First-principles data

r²SCAN run on ScInS3 [R3c] finished: formation energy = -1.47 eV per atom
TPSS run on Nb3Ru2Cu [P4/mmm] finished: density of electronic states g(E) within roughly 0.2 eV on either side of the Fermi level = 0.971 states/eV per atom
PBEsol run on TiAuIn2 [P4/mmm] finished: Debye temperature from elastic constants = 264.0 K
MACE-MPA-0 (machine-learned potential) run on ordered Cd0.25Zn0.75O [P-4m2, tetragonal], -1% [001] uniaxial strain finished: lowest zone-centre optic mode frequency (negative when imaginary) = 66.56 1/cm
r²SCAN run on Sr4OSe3 [P4/mmm, tetragonal] finished: CBM effective mass = 0.45 m0
PBEsol run on beryllium palladium oxide Be2PdO4 [Cmmm, orthorhombic] finished: lowest zone-centre optic mode frequency (negative when imaginary) = -354.6 1/cm, mean electronic dielectric constant ε∞ = 5.865, isotropically averaged refractive index n(λ → ∞) = 2.422
HSE06 run on CaAu2AgZn2 [P-3m1] finished: C33 = 64.51 GPa, C44 = 24.86 GPa, νH = 0.318, longitudinal sound speed in the polycrystalline material = 3.270 km/s, transverse elastic wave velocity in the polycrystal = 1.691 km/s, Debye temperature from elastic constants = 209.1 K
PET-OMat-S (machine-learned potential) run on B20 NiSi, -1.2% [111] uniaxial strain finished: energy relative to the unstrained structure = 0.720 meV/atom, uniaxial tensile stress (negative in compression) = -1.674 GPa
MVS run on lutetium indium selenide LuInSe2 [Amm2, orthorhombic] finished: calculated E_gap = 0.34 eV
PBEsol run on AgTeF6 [Fm-3m, cubic], biaxially strained by +0.8% in the (111) plane (remark: without LO-TO splitting) finished: highest Γ-point phonon frequency = 456 1/cm
HSE06 run on HfZr2CN2 [Immm, orthorhombic] finished: calculated E_gap = 0.00 eV
r2SCAN+D3(BJ) run on Sb3GaSe3STe2 [Cm, monoclinic] finished: formation energy = -0.29 eV per atom